{"formula": "TaPd2", "sg": "I4/mmm", "case": "(001) surface", "xc": "r2SCAN", "surface energy [J/m²]": 2.18}
{"formula": "ordered PbSe0.25S0.75", "sg": "Pm-3m", "xc": "r2SCAN+rVV10", "net moment [μB per atom]": 0.00}
{"formula": "AgCuSiS3", "sg": "Cc", "case": "(010) surface, slab: large", "xc": "the study of adsorption in HSE06+D4 (starting from r2SCAN's structures)", "adsorption energy of CO by HSE06+D4 [eV]": -0.41}
{"formula": "barium platinate (BaPtO3)", "sg": "Pm-3m", "xc": "HSE06", "computed band gap [eV]": 0.00}
{"formula": "Hf2Ta2Cu2Ge2Si4SeS", "sg": "P4mm", "xc": "r2SCAN, for its lowest face", "surface energy [J/m²]": 0.26, "work function [eV]": 4.77}
{"formula": "Co4IrPt4", "sg": "Cmcm", "xc": "r2SCAN", "net moment [μB per atom]": 1.18}
{"formula": "BeMoN2 (10-10)", "sg": "P6_3mc", "xc": "r2SCAN", "surface energy [J/m²]": 2.39}
{"formula": "wolframite-type nickel molybdate (010)", "xc": "HSE06, as a correction to r2SCAN+U+rVV10", "remark": "about 1.0 eV more on a face of like energy", "ionisation energy by HSE06 [eV]": 7.35, "electron affinity by HSE06 at the most stable face [eV]": 4.11}